Computed values

With WC, we obtain for ordered Sr0.5Ca0.5RuO3 [P4/mmm, No. 123] (remark: doubtful: it includes the strain energy of another functional's geometry) an enthalpy of formation of -1.8 eV atom⁻¹.

With PET-OMat-S (machine-learned potential), we obtain for Zn6SSe2Te3 [Pm, No. 6] an enthalpy of formation of -0.6 eV atom⁻¹.

With MACE-MPA-0 (machine-learned potential), we obtain for YPd2Mg3 [P6/mmm, No. 191] an enthalpy of formation of -0.5 eV atom⁻¹.

With DFT-r2SCAN, we obtain for Ca2MgAg4Al3 [P-4m2, No. 115] an enthalpy of formation of -0.2 eV atom⁻¹.

With DFT-r2SCAN, we obtain for ordered Cd0.375Hg0.125Zn0.5Te [R3m, No. 160] an enthalpy of formation of -0.5 eV atom⁻¹.

With rVV10, we obtain for CuFePb [P4/nmm, No. 129] an enthalpy of formation of 0.3 eV atom⁻¹.

With MACE-MPA-0 (machine-learned potential), we obtain for Nb2GeO6 [C2/c, No. 15] an enthalpy of formation of -2.4 eV atom⁻¹.

With PET-OMat-S (machine-learned potential), we obtain for LaVMnP2 [I-4m2] an enthalpy of formation of -1.0 eV atom⁻¹.

With DFT-r2SCAN, we obtain for Cs2SnCl6 [I4/mmm, No. 139] (P21/c before relaxation) an enthalpy of formation of -1.8 eV atom⁻¹.

Calculations on As4Se3 [R-3m, No. 166] with MS0 (remark: doubtful: it includes the strain energy of another functional's geometry) yield an enthalpy of formation of 0.0 eV atom⁻¹.

With OFR2, we obtain for NiPt3 [P4/mmm, No. 123] (remark: not the ground state) an enthalpy of formation of -0.1 eV atom⁻¹.

Calculations on Ta2O5 [Cmmm, No. 65] (optimized from a Cmmm geometry) with MACE-MPA-0 (machine-learned potential) yield an enthalpy of formation of -3.0 eV atom⁻¹. Measurements on Ta2O5 (β, orthorhombic) find a formation enthalpy of -2047.3 kJ/mol.

Calculations on PbSr2RhO5 [Immm, No. 71] with OFR2 (remark: doubtful: it includes the strain energy of another functional's geometry) yield an enthalpy of formation of -1.8 eV atom⁻¹.

Calculations on ordered Ga0.75Al0.25P0.25As0.75 [P3m1, No. 156] with DFT-HSE06 (remark: doubtful: it includes the strain energy of another functional's geometry) yield an enthalpy of formation of -0.5 eV atom⁻¹.

With DFT-r2SCAN, we obtain for ScAgTe2 [P3m1, No. 156] an enthalpy of formation of -0.9 eV atom⁻¹.

Calculations on Pt2Ag3 [R-3m, No. 166] with DFT-PBEsol yield an enthalpy of formation of 0.0 eV atom⁻¹.

Calculations on Hf4CoSe8 [C2/m, No. 12] with DFT-HSE06 (remark: doubtful: it includes the strain energy of another functional's geometry) yield an enthalpy of formation of -1.4 eV atom⁻¹.

With BEEF-vdW, we obtain for Zr4Pt2NiPd [P1, No. 1] (ordering with P1 symmetry, 67% of pairs unlike) (remark: doubtful: it includes the strain energy of another functional's geometry) an enthalpy of formation of -0.8 eV atom⁻¹.

With DFT-HSE06, we obtain for Co2Ag3Ir3 [Amm2, No. 38] (remark: doubtful: it includes the strain energy of another functional's geometry) an enthalpy of formation of 0.3 eV atom⁻¹.

With rSCAN, we obtain for stannite-type Cu2HgSnS4 (remark: doubtful: it includes the strain energy of another functional's geometry) an enthalpy of formation of -0.4 eV atom⁻¹.

Calculations on Ca2MgNi4Al3 [P-4m2] with DFT-r2SCAN yield an enthalpy of formation of -0.3 eV atom⁻¹.

Calculations on Zr6C3N [C2] with DFT-HSE06 yield an enthalpy of formation of -1.1 eV atom⁻¹.

With DFT-HSE06, we obtain for Ni2Cu3 [Immm, No. 71] (remark: doubtful) an enthalpy of formation of 0.0 eV atom⁻¹.

Calculations on CaSnS2 [P4/nmm, No. 129] (P21/m before relaxation) with DFT-PBEsol yield an enthalpy of formation of -1.3 eV atom⁻¹.

Calculations on La2NSF [C2/m] with SG4 (remark: doubtful: it includes the strain energy of another functional's geometry) yield an enthalpy of formation of -2.4 eV atom⁻¹.

With DFT-PBEsol, we obtain for CdGaBiSe [R3m, No. 160] an enthalpy of formation of -0.2 eV atom⁻¹.

Calculations on Sc3Hf2ZrIr6 [Cmmm] with DFT-PBEsol yield an enthalpy of formation of -0.9 eV atom⁻¹.

Calculations on TiPt2Al [P4/mmm, No. 123] with MACE-MPA-0 (machine-learned potential) yield an enthalpy of formation of -1.0 eV atom⁻¹.

Calculations on In2BP2As [Cm, No. 8] with DFT-PBEsol yield an enthalpy of formation of 0.0 eV atom⁻¹.

Calculations on La5OsSe4 [I4/m, No. 87] with DFT-HSE06 yield an enthalpy of formation of -1.8 eV atom⁻¹.

With N12, we obtain for ordered Mg0.8Zn0.2Te [R-3m, No. 166] an enthalpy of formation of -0.5 eV atom⁻¹.

Calculations on MgHf3N4 [I4/mmm, No. 139] with MACE-MPA-0 (machine-learned potential) yield an enthalpy of formation of -1.7 eV atom⁻¹.